Q: What does ωB97M-V//ωB97X-D3(BJ) give for gaseous Mo(OH)2Br2?
A: The ground-state spin degeneracy 2S+1 is 3.

Task: estimate the ωB97M-V//ωB97X-D3(BJ) result for gaseous ZrCl2⁻ (anion of: zirconium dichloride).
Answer: spin degeneracy of the electronic ground state 2